| Crystal | Space group | Case | Functional | Remark | Result |
|---|---|---|---|---|---|
| decomposition of surface-bound Ti(CH3NCH2) to Ti* and CH3NCH2* on Si/Ti-terminated Ti5Si3 (0001) | - | - | harmonic transition-state theory on rev-vdW-DF2 | this method missed its lab check on barriers; the program warned about an electronic state | log10 of the site-normalized backward rate constant in s⁻¹ at unit coverages, 300 °C 9.8 |
| hydroxylated α-Al2O3(0001), with 15.3 bridging OH per nm² | - | reaction O-H* + SiMe3(OEt) → O-SiMe3* + EtOH (first ligand exchange), 1.37 nm² cell | HSE06-D3(BJ)//r²SCAN+rVV10 | not checked against measurements | pre-reaction adsorption energy, negative when bound -0.91 eV; net reaction energy including product desorption, from separated reactants to separated products 1.46 eV; reaction energy from separated reactants to separated products, best site found -0.18 eV; ΔE_rxn from the separated reactants to the adsorbed products, prior to desorption 0.70 eV; desorption energy of the gaseous product 0.75 eV |
| the gas-phase ion-pair formation e⁻ + AlMe2(hfac) → AlMe(hfac)⁺ + CH3⁻ + e⁻ | - | hfac: hexafluoroacetylacetonato | B2GP-PLYP-D3(BJ)//ωB97X-D3(BJ) | not checked against measurements | thermodynamic threshold energy at 0 K 9.53 eV |
| Ba3Pt4Al4 | Cmcm | r2SCAN structure, axes b < a < c | r²SCAN with spin–orbit coupling + Boltzmann transport with a constant mean free path | the same calculation in r2SCAN missed its lab check | ordinary Hall coefficient R0 at 295 K in a weak field parallel to a (negative for electron-like carriers) -9.92 ×10⁻¹⁰ m³/C; ordinary Hall coefficient R0 at 295 K in a weak field parallel to b (negative for electron-like carriers) -8.30 ×10⁻¹⁰ m³/C; ordinary Hall resistivity per unit field ρH/B at 295 K for weak B along c (negative for electron-like conduction) 8.39 ×10⁻¹⁰ m³/C; 295 K ordinary Hall coeff. (low field, avg. over directions, − for electrons, + for holes) -3.28 ×10⁻¹⁰ m³/C |
| substitutional Ni at the Al site of the Σ5 (210)[001] symmetric tilt grain boundary in CsCl-type NiAl | - | substitutional at Al, d = 3.5 Å from the GB plane, antisite coverage 1 per 0.73 nm² | r2SCAN | not checked against measurements | energy change on moving the solute from a substitutional site in bulk NiAl to the segregation site -0.03 eV |
| Si–C bond cleavage by aqueous OH⁻ in the low-k organosilicate cluster model Si(OSiH3)(OH)2-CH3 | - | 3 additional explicit H₂O, etchant at 1 mol L⁻¹, associative reaction path | ωB97M-V/C-PCM//B3LYP-D4 | this method missed its lab check | relative Gibbs energy of the pre-reactive complex (25 °C, separated reactants as zero) -8.4 kJ/mol; relative Gibbs energy of TS1 (Si-O bond forming and H transfer, 25 °C, separated reactants taken as zero) 44.4 kJ/mol; Gibbs free energy of the intermediate (adduct) relative to the separated reactants at 25 °C 22.2 kJ/mol; Gibbs free energy of TS2 (Si–C bond cleavage with H transfer) relative to the separated reactants at 25 °C 118.9 kJ/mol; Gibbs energy ΔG of the post-reactive complex relative to the reactants at infinite separation (25 °C) -101.3 kJ/mol |
| ligand exchange between [TeOF2(OH)3]⁻ and HF yielding [TeOF3(OH)2]⁻ and H2O in aqueous solution | - | - | LC-ωPBE-D3(BJ)/SMD//B3LYP-D4 with no outer waters | not checked against measurements, and ωB97M-V/SMD's mean absolute error on binding constants is 8.1 log units | log10 equilibrium constant (25 °C) 4.1 |
| gas-phase electron-impact dissociative ionization SiS2 + e⁻ → S⁺ + SiS + 2e⁻ | - | - | CCSD(T)//ωB97X-D3(BJ) | not checked against measurements | thermodynamic threshold energy at 0 K 13.59 eV |
| W(110) with adsorbed WF4 | - | - | rev-vdW-DF2 | this method missed its lab check on binding energies | ΔG_ads (harmonic approximation, 200 °C, 10 Pa) -2.97 eV; ΔG_ads (harmonic approximation, 300 °C, 10 Pa) -2.69 eV; ΔG_ads (harmonic approximation, 400 °C, 10 Pa) -2.42 eV |
| lithium niobium oxide LiNbO3 | R3c | LiNbO3-type, equibiaxial tensile strain in the (0001) plane, relaxed along the plane normal | PBEsol | past the first instability in r2SCAN | in-plane Cauchy stress (σ1 + σ2)/2 under 6% biaxial strain 9.46 GPa; in-plane Cauchy stress (σ1 + σ2)/2 under 8% biaxial strain 10.6 GPa; in-plane Cauchy stress (σ1 + σ2)/2 under 9% biaxial strain 10.7 GPa; in-plane Cauchy stress (σ1 + σ2)/2 under 10% biaxial strain 10.6 GPa; in-plane Cauchy stress (σ1 + σ2)/2 under 11% biaxial strain 10.3 GPa; in-plane Cauchy stress (σ1 + σ2)/2 under 12% biaxial strain 11.3 GPa |
| the gas-phase dissociative electron attachment e⁻ + IrHF → IrF⁻ + H | - | - | ωB97M-V//ωB97X-D3(BJ) | not checked against measurements; a ground state's spin is unsure | thermodynamic threshold energy at 0 K 1.24 eV |
| α-cristobalite SiO2(101) with 4.9 single silanols per nm² | - | C atom (in C4H12N2Si; bonded to 3 H and N; one of 3 alike) of the adsorbed product of the step O-SiH(NMe2)2* + H → O-SiH(NMe2)(NMeCH2)* + H2 (earlier: SiH(NMe2)3 binds at O-H and loses NMe2 as HNMe2), coverage 0.61 per nm² | HSE06 ΔSCF on r²SCAN+rVV10 geometries | not checked against measurements; the product may have lower forms | shift in carbon 1s binding energy from that of carbon bonded to 3 H and N in tris(dimethylamino)silane vapour 0.16 eV |
| Tc + Pb system (two neutral atoms in free space) | - | minimum-energy electronic state among those found | scalar-relativistic r²SCAN | - | energy gap between the two lowest electronic configurations found at 2 Å 0.64 eV |
| gas-phase dissociative electron attachment e⁻ + AlCl2(OEt) → AlCl2 + OEt⁻ | - | - | r²SCAN-D4//ωB97X-D3(BJ) | not checked against measurements | thermodynamic threshold energy at 0 K 3.03 eV |
| amorphous InGaZnO4 of low density (5.24 g/cm³) | - | O atom (bonded to 2 In and 2 Zn; 3.39 Å from the defect) at interstitial H (charge +1; as a hydroxyl; nearest metals Ga at 2.3 Å, Zn at 2.6 Å, In at 2.6 Å, Zn at 3.1 Å and Zn at 3.4 Å) | r2SCAN | not checked against measurements; a learned potential made the glass; without the cell's charged background, about 0.2 eV higher per unit of positive charge; with the core hole its sign may differ | initial-state O 1s binding energy relative to the average for oxygen in the defect-free film -0.19 eV; defect-induced initial-state shift in the O 1s binding energy of the same atom 0.18 eV |
| Mo-doped polar orthorhombic (Pca2_1) ZrO2 with Mo on 12.5% of the cation sites and compensating vacancies on 6.25% of the cation sites | - | no applied stress, random alloy modelled by one Zr26Mo4O64 SQS, single-domain, axis convention: 1 the longest axis, 3 parallel to P on the fluorite-referenced branch | HSE06 | not checked against measurements; the polar phase is strongly distorted; functionals disagree widely | piezoelectric coefficient e33 -0.39 C/m2 |
| an isolated pair of neutral Be and Ru atoms | - | lowest electronic state found, relative to the separate atoms | scalar-relativistic CCSD(T) | not checked against measurements | interaction potential at an internuclear distance of 1.5 Å 0.664 eV; interaction potential at an internuclear distance of 1.6 Å -0.533 eV; interaction potential at an internuclear distance of 1.8 Å -1.548 eV |
| wurtzite GaN with substitutional Ca on 6.25% of cations, charge-compensated by N vacancies on 2.08% of the N sublattice | - | fully relaxed, one Ga45Ca3N47 SQS, lowest unconstrained polarization switching pathway found for 48 f.u. | PBEsol | not checked against measurements | ΔEsw (switching barrier) 96.9 meV per formula unit |
| amorphous-phase HfOF2 | - | ligand transfer F* + SiCl4 → Cl* + SiFCl3, which hands Cl to a top Hf atom (originally bonded to 6 F), 1.39 nm² surface cell | r²SCAN+rVV10 | one site of one small amorphous model | Bader charge of the reacting F at the TS -0.85 e; Bader charge of the reacting Si at the TS 3.04 e; Bader charge of the reacting Cl at the TS -0.67 e |
| diamond cubic Si | Fd-3m | C on Si's site next to Zn on Si's site, net spin 1 μB at charge -1 and 0 μB at charge -2 | r²SCAN + one-dimensional multiphonon theory with HSE06 coupling | such values missed their lab check badly, and real capture can be far faster | direct MPE electron capture cross section at room temperature (initial charge -1) 2.1e-18 cm² |
| single-layer NbOCl2 with the NbOI2-type structure | - | +4% in-plane biaxial strain, coherent polarization reversal, lattice parameters held fixed | HSE06 on r²SCAN+rVV10 geometries | not checked against measurements; not at this method's own saddle | switching barrier 239.52 meV per 8-atom cell |
| Fe | Im-3m | pure shear stress on the (110) plane in the [1-11] direction | r2SCAN | not checked against measurements; functionals differ widely for this metal | engineering shear strain at peak shear stress 17.5 % |
| ZrO2 | Pca21 | Ni on Zr's site, with the pure elements as reservoirs | HSE06 | a hybrid suits this metal reservoir poorly; not checked against measurements | defect formation energy of the -4 charge state for EF at the valence band edge 23.55 eV |
| bare NiSi(010), in the setting Pnma, whose b is the shortest axis | - | HfCl4 adsorbed on a full inhibitor layer of butanethiol (bound by BuSH → C4H9S* + H*; 4.4 per nm²), less one molecule per cell,, 1.13 nm² cell | transition-state theory on rev-vdW-DF2//r²SCAN+rVV10 | not checked against measurements; the reference layer relaxed to a lower form; the slab has a lower form; with estimated vibrations | activation energy for molecular desorption from the Arrhenius equation at 250 °C 1.08 eV; log10(k_des/s⁻¹) for molecular desorption at 150 °C 5.1; log10(k_des/s⁻¹) for molecular desorption at 250 °C 7.6; log10(k_des/s⁻¹) for molecular desorption at 350 °C 9.3 |